DFT results

rhombohedral CsPbF₃ / hybrid DFT (HSE06) / calculated E_g (direct): 4.78 eV / calculated E_gap with SO coupling: 3.74 eV / calculated E_g^dir (with SOC): 3.77 eV
Pt₄Sb₃As (P6̄m2, #187) / DFT (r2SCAN) / formation energy: -0.37 eV atom⁻¹
C₂₇H₁₈Br₂ (C2, #5) / r²SCAN+rVV10 / hull distance: 206 meV per atom / atomization energy per atom: 5.31 eV atom⁻¹ / D_calc: 1.56 g/cm^3
FeNi₃ (P6̄m2, #187) / DFT (r2SCAN) / V_zz(Fe): 2.53 ×10²¹ V/m² / asymmetry parameter η of the Fe EFG tensor: 0.00
K2Zr3Cl9 (C2/m) / r²SCAN+rVV10 / Zr–Cl nearest-neighbor distance: 2.53 Å / K–Cl nearest-neighbor distance: 3.02 Å
Tl₂Au₄S₃ (Pmmn, #59) / DFT (r2SCAN) / hull distance: 0.0 meV per atom / atomization energy per atom: 3.28 eV atom⁻¹ / D_calc: 9.69 g/cm^3 / formation energy with SOC: -0.273 eV atom⁻¹
Sc2Ni3Ga9 (C2/c) / DFT (r2SCAN) / average Bader volume per Sc atom: 11.6 Å^3 / average Bader volume per Ni atom: 14.0 Å^3 / average Bader volume per Ga atom: 15.9 Å^3
Na₃La₅Cl₁₈ (P6̄, #174) / r²SCAN+rVV10 shifted to the HSE06 gap / refractive index for 589 nm light polarised normal to the c axis: 1.86 / refractive index at 589 nm for light polarized along c: 1.89
Y₂TiFeSi₂ (P4̄m2, #115) / DFT (r2SCAN) / elastic constant C11: 141 GPa / elastic constant C12: 77.7 GPa / elastic constant C13: 60.1 GPa / elastic constant C33: 150 GPa / elastic constant C44: 60.8 GPa / elastic constant C66: 91.8 GPa
Yb₂W₂C₃ (C2/m, #12) / DFT (r2SCAN) / ytterbium site moment: 0.37 μ_B
Sc₄RhPt₂Zn (R3̄m, #166) / DFT (r2SCAN) / plasma energy: 4.69 eV / Fermi-surface rms average of v_F: 5.64 ×10⁵ m/s / ρ_0λ product: 13.5 ×10⁻¹⁶ Ω m² / min. plasma freq.: 4.47 eV / maximum plasma energy ħω_p: 4.80 eV / resistivity–mean free path product along the best axis: 13.0 ×10⁻¹⁶ Ω m²
ZrIrSi (Pnma, #62) / DFT (r2SCAN) / maximum ρλ over the transport axes: 26.7 ×10⁻¹⁶ Ω m²
Ca₂Cu(Te₂O₄F₂)(TeO₃)₂ (P1̄, #2) / DFT (r2SCAN) / effective hole mass 19° away from the [101̄] direction: 23 m0 / effective hole mass 11° away from the [110] direction: 32 m0
SrCa3Si4 (Pmm2) / DFT (r2SCAN) / real part of the dielectric function at 633 nm: 13 / imaginary relative permittivity (2nk) at 633 nm: 7.3
Pd₂Ag₄Au₃ (C2/m, #12) / DFT (r2SCAN) / Pd 4d partial density of states at the Fermi level per eV per Pd atom: 0.27 / Ag 4d partial density of states at the Fermi level per eV per Ag atom: 0.048 / Au 5d partial density of states at the Fermi level per eV per Au atom: 0.072
MgRhSi (P4/nmm, #129) / DFT (r2SCAN) / interband contribution to ε_2 at 0.5 eV: 30 / interband contribution to ε_2 at 0.75 eV: 17 / interband contribution to ε_2 at 1 eV: 17 / interband contribution to ε_2 at 1.25 eV: 19 / interband contribution to ε_2 at 1.5 eV: 19 / interband contribution to ε_2 at 2 eV: 15